We ran ωB97M-V//ωB97X-D3(BJ) on the fragmentation of gaseous PS⁺ to P⁺ and neutral S (remark: not checked against measurements) and found that its energy of dissociation at 0 K is 7.03 eV.
We ran ωB97M-V/SMD//B3LYP-D4 on HF-induced splitting of GeH₃-SnH₃ (GeSn model cluster) at its Ge–Sn bond under aqueous conditions (3 further explicit waters, etchant at 1 mol/L, an alternative to the lowest path found, direct path with no adduct) (remark: this method missed its lab check; rough, as a constrained structure stands in for a saddle) and found that its Gibbs energy of activation at 25 °C taken as the largest increase from the reactants or any preceding minimum is 147.8 kJ mol⁻¹.
We ran rev-vdW-DF2 on the reaction TiBr* → Ti* + Br* on Si-terminated TiSi(210) (axes b < c < a) (remark: this method missed its lab check) and found that its Ea from the adsorbed reactant is 1.07 eV.
We ran r²SCAN+rVV10 on a top Co atom (originally bonded to 5 Cl) carrying 1 NMe2 (the surface has 1 Cl fewer) on CoCl₂(101̄4) (1.49 nm² cell) and found that its Bader charge q of the cobalt atom is 1.19 e, its total Bader charge on the ligands is -0.43 e, its outward relaxation of the Co atom is 0.17 Å, its shortest bond distance from the Co atom to the surface is 2.36 Å and its remaining back-bond count of the Co atom to the surface is 4.
We ran r²SCAN on r²SCAN+rVV10 geometries on intact adsorbed SiH3(NMe2) on amorphous InGaZnO4 with 6.9 OH per nm² (coverage 0.86 per nm²) (remark: one small patch, and a learned potential made the glass; the surface is metastable, as it has a lower form; partly dissociated, with a bond stretched by over 18%) and found that its ΔVL on adsorption with respect to the adsorbate-free substrate is -0.17 eV.
When the reaction O-H* + SiMe2(nBu)(NMe2) → O-SiMe2(nBu)* + HNMe2 (SiMe2(nBu)(NMe2) = butyl(dimethylamino)dimethylsilane) on amorphous Al2O3 with 7.2 OH per nm² (2.22 nm² cell, gas at 10 Pa) is calculated with transition-state theory on HSE06-D3(BJ)//r²SCAN+rVV10 (remark: r2SCAN+rVV10 missed its lab check on sticking probabilities; a lower path may exist; one patch of a glass that a learned potential made; the slab has a lower form), the Arrhenius activation energy of the reaction from the adsorbed state at 250 °C is 1.02 eV, the log10 of the first-order rate constant for reaction of the adsorbed species, in s⁻¹, at 250 °C is 2.4, the log10 of the reverse rate constant in s⁻¹ at 250 °C is -3.0 and the log10 of the reaction probability at 250 °C is -6.0.
When the gas-phase dissociation C2H5F → CH2FCH2 + H (parent molecule: fluoroethane) is calculated with CCSD(T)//ωB97X-D3(BJ) (remark: not checked against measurements), the D_0 is 4.36 eV.
When gaseous Si(nPr)Cl2 (name: dichloro(propyl)silicon) is calculated with r²SCAN-D4//ωB97X-D3(BJ) (remark: not checked against measurements), the vertical ionisation energy (VIE) is 8.18 eV, the adiabatic ionization energy is 7.09 eV, the vertical EA is 1.09 eV and the anion vertical electron detachment energy (VEDE) is 2.68 eV.
We ran rev-vdW-DF2 on the reaction Al(CH3)3* → Al(CH3)2* + CH3* on Al-terminated θ-CuAl2(001) precovered with 1.6 hfac per nm² (1.83 nm² cell, hfac: hexafluoroacetylacetonate) (remark: this method missed its lab check on clean surfaces' barriers; the barrier may be far too high, as the path may not begin at the reactant's lowest pose; the surface itself rearranges; the layer rearranges into a higher form than its reference, and a lower one may exist) and found that its Ea,app (from the gas-phase reactant) is -0.62 eV.
When a surface Si atom (bonded to 4 Ni and Si, and to C of the adsorbate; 0.2 Å above the adsorbate-free surface's top heavy atom) beside intact adsorbed acetone on clean NiSi(010) surface (indexed in Pnma with b as the shortest axis) (coverage 0.89 per nm²) is calculated with r²SCAN+rVV10 (remark: the thin slab distorts; the surface is metastable, as it has a lower form), the smallest bond length d(Si–Ni) is 2.31 Å, the d_max(Si–Ni) is 2.45 Å, the r(Si-Si) is 2.46 Å and the Si–C(ads) bond length is 2.00 Å.
When a freestanding (112)-oriented tetragonal Hf₀.₅Zr₀.₅O₂ (P42/nmc) thin film with a thickness of 8 cation layers (indexed on a 3.6 × 3.6 × 5.2 Å cell, Hf and Zr in alternate planes, in-plane lattice relaxed, with areas as cut, bare) is calculated with PBEsol on r²SCAN+rVV10 geometries (remark: not checked against measurements; the film left that phase as it relaxed, and what it became depends on the search), the slab energy in excess of the bulk crystal divided by the total area of both surfaces is 1.405 J m⁻², the energy difference E − Em (m: bulk monoclinic P21/c phase) is 508.6 meV per cation and the magnitude of the vacuum potential step across the slab is 0.00 eV.
When a C atom (bonded to O and 3 C) of gaseous 1-dimethylamino-2-methyl-2-propanol (Hdmamp) (isolated molecule) is calculated with r²SCAN ΔSCF on r²SCAN+rVV10 geometries, the binding energy Eb of the carbon 1s level with respect to the vacuum level on a scale anchored to one measured peak is 291.79 eV, the shift in C 1s core ionisation energy relative to carbon attached to 4 H in CH₄ gas is 0.95 eV, the initial-state contribution to the carbon 1s chemical shift from carbon with 4 bonded hydrogen neighbours in CH₄ vapour is 2.01 eV and the final-state contribution to the C 1s core-level shift relative to C bonded to 4 H in gas-phase CH₄ is -1.06 eV.